First-principles data

crystal	system	method	result
protolytic elimination of CH4 from Al(CH3)3 + CH3OH to form Al(CH3O)(CH3)2 in the gas phase	-	ωB97X-D3(BJ)	first reactant's reacting Al–C bond length 1.96 Å; MBO(Al–C) for the reacting bond in the first reactant 1.05; first reactant's Hirshfeld charge on aluminum 0.59 e; internuclear distance of the reacting H–O bond in the second reactant 0.96 Å; Mayer bond order (MBO) of the reactive H–O bond in the second reactant 0.98
gas-phase ligand exchange Ir(MeCp)(cod) + Al(CH3)3 → Ir(CH3)(cod) + Al(MeCp)(CH3)2	cod: 1,5-cyclooctadiene	ωB97X-D3(BJ)	newly formed Al–C bond distance in product 2 2.25 Å; Al-C Mayer BO (bond formed, product 2) 1.84; Hirshfeld atomic charge of Al in the second reaction product 0.49 e
encounter complex in the gas-phase silyl-transfer reaction between AlH(CH3)2 and Si2Cl6 yielding AlH(SiCl3)(CH3) and SiCl3CH3	singlet	ωB97X-D3(BJ)	Al-C internuclear distance for the bond broken in going from reactants to products 1.95 Å; MBO of the Al–C bond that breaks in the reaction 1.10; interatomic distance for the Si–Si bond that undergoes cleavage 2.32 Å; MBO of the breaking Si–Si bond 0.91; aluminum–silicon distance for the bond that the reaction forms 3.25 Å; bond order (Mayer) of the Al–Si bond formed on going from reactants to products 0.06
pre-reactive complex for the protonolysis reaction AlH(CH3)2 + N2H4 → AlH(NH2NH)(CH3) + CH4 in the gas phase	singlet	ωB97X-D3(BJ)	Al-C internuclear distance for the bond broken in going from reactants to products 1.98 Å; MBO of the Al–C bond that breaks in the reaction 1.03; H-N internuclear distance for the bond broken in going from reactants to products 1.02 Å; MBO of the H–N bond that breaks in the reaction 0.95; aluminum–nitrogen distance for the bond that the reaction forms 2.08 Å; bond order (Mayer) of the Al–N bond formed on going from reactants to products 0.49